First-principles data

Task: estimate the DFT-LDA result for orthorhombic Sr2Zn3 (space group Cmce).
Answer: mean density of states in a window of roughly ±0.2 eV centred on E_F 0.648 states/eV per atom

Q: What does r2SCAN meta-GGA give for a (10-10)-oriented surface of rhombohedral Al4NiPt2 (space group R-3m) (6.0 Å slab)?
A: The mean density of states in a window of roughly ±0.2 eV centred on E_F is 0.385 states/eV per atom.

Task: estimate the DFT (PBEsol) result for a (1 0 0)-oriented surface of monoclinic ordered Ba0.75Sr0.25 (space group C2/m) (15.3 Å slab).
Answer: mean density of states in a window of roughly ±0.2 eV centred on E_F 1.676 states/eV per atom

Task: estimate the DFT (PBEsol) result for a (1 1 0)-oriented surface of orthorhombic CaIrO3 (space group Cmcm) (9.0 Å slab) (remark: doubtful).
Answer: mean density of states in a window of roughly ±0.2 eV centred on E_F 0.473 states/eV per atom and maximum spin magnetic moment on a single atom 0.000 μB

Q: What does r2SCAN meta-GGA give for the (11-20) surface of VHfNbC3 (space group P3m1) (7.8 Å film)?
A: The mean density of states in a window of roughly ±0.2 eV centred on E_F is 0.360 states/eV per atom.

Task: estimate the HSE06 hybrid DFT result for a (11-20)-oriented surface of rhombohedral Cu3Sr (space group R-3m) (6.2 Å slab).
Answer: mean density of states in a window of roughly ±0.2 eV centred on E_F 0.290 states/eV per atom

Task: estimate the HSE06 hybrid DFT result for the (001) surface of CoNi2Al2 (space group I4/mmm) (14.4 Å film).
Answer: mean density of states in a window of roughly ±0.2 eV centred on E_F 0.358 states/eV per atom

Task: estimate the DFT (PBEsol) result for TiPd2In (space group P63/mmc).
Answer: mean density of states in a window of roughly ±0.2 eV centred on E_F 0.395 states/eV per atom, shear modulus (VRH average) 45.44 GPa, aggregate Young's modulus Y (VRH) 124.0 GPa, elastic stiffness constant C11 228.8 GPa, elastic stiffness constant C12 131.8 GPa and elastic stiffness constant C13 98.54 GPa